DFT results

Formula; Space group; Functional; Remark; Result
tetragonal LiLuMg18Se16S4; P4/m, #83; an independent-particle absorption spectrum (r2SCAN, shifted to G0W0's gap); -; "computed absorption onset relative to the band gap 1.12 eV; Δn(589 nm) 0.007; optical constant n at 589 nm 2.35"
MgGa2O4; P4122; DFT-r2SCAN; -; computed E_g^dir 3.82 eV
rhombohedral NbSi2P4; R3m, #160; r2SCAN+D4; the magnetic order is undecided; magnetization M 0.09 μ_B/atom
hexagonal Mg2BeP2; P63/mmc, #194; r2SCAN with independent particles and G0W0's gap, at long wavelengths; -; "zero-frequency birefringence at the independent-particle level 0.082; n(0) (IPA) 2.54"